- Sn2ZnO3 (space group P21/m): DD-RSH-CAM calculated lowest direct bandgap 3.275 eV